ordered Hf₀.₅Ti₀.₅S₂ (I4̄, tetragonal) by DFT-PBEsol (remark: without LO-TO splitting) → top optical phonon 412 cm-1
CoCu₂Ni₄ (C2/m, monoclinic) by DFT (LDA) → density of states within about 0.2 eV of the Fermi level 1.251 states/eV per atom, spin polarisation near the Fermi level -68.26 %, largest spin moment on one atom 1.589 μB